When CaGdTiNbO7 [Imma] is calculated with r2SCAN, the rigidity modulus is 104 GPa and the modulus of elasticity in tension is 260 GPa.
When CoNbPb [F-43m] is calculated with r2SCAN, the cell volume per atom is 18.2 Å³ per atom.
When Ge4La3N11Ti2 [P42bc] is calculated with HSE06, on the structure from r2SCAN, the ε_∞ (HSE06) is 5.65.
When Bi2P3N7 [P-421m] is calculated with HSE06, the computed smallest direct gap is 3.52 eV.
When ZrNb2WO4(AsO4)4 [P4] is calculated with r2SCAN, the E_form is -2.07 eV atom⁻¹.
When B2F2O7P2 [P3] is calculated with r2SCAN, the magnetic moment per atom is 0.00 Bohr magnetons per atom.
We ran Boltzmann equation in r2SCAN+rVV10 on CdHg2Se4Zn [P-42m] (temperature: 300) and found that its directionally averaged lattice thermal conductivity κ_L at 300 K from the r2SCAN phonon BTE is 0.73 W/m·K, its lattice thermal conductivity along the least conductive direction at 300 K (BTE, r2SCAN) is 0.55 W/m·K, its ratio of κ_L in the most conductive direction to that in the least conductive at 300 K (Boltzmann transport, r²SCAN) is 1.51, its mean fractional phonon linewidth ⟨Γ/ω⟩ at T = 300 K from vdW-corrected r²SCAN is 5.5 % and its wave-like tunneling fraction of the lattice thermal conductivity at 300 K from the Boltzmann transport equation with r2SCAN is 14.93 %.
We ran Boltzmann transport in two models of scattering (r2SCAN's bands fitted to HSE06's, with spin-orbit coupling) on B4ScW [P2/m] (temperature: 600, bands: hse06, doping: 20) and found that its two-signed Seebeck coefficient at 600 K is -38 μV K⁻¹.
When a (010)-oriented surface of KFeS2 (potassium dithioferrate) [C2/c] is calculated with r2SCAN, the E_vac − E_VBM is 4.62 eV.
We ran r2SCAN+rVV10 with the gap of HSE06, with independent particles on As2La16O16Se2Te3 [Immm] and found that its optical constant k of the film at 193 nm is 1.17 and its refractive index n of the film at 193 nm is 2.19.
We ran r2SCAN on CrRh3 [P63/mmc] and found that its E_form is -0.13 eV atom⁻¹.
We ran G0W0@r2SCAN on CaV2O6 (calcium metavanadate) [Pmn21] (start: r²SCAN, carriers: electrons) and found that its G₀W₀ conduction-band effective mass in the light-mass direction is 0.79 mₑ, its assured DOS mass m_d* for electrons from G₀W₀ is 2.45 mₑ, its n-type Fermi surface complexity factor N_v*K* from G0W0 is 3.2 and its assured electron complexity factor (G0W0) is 2.9.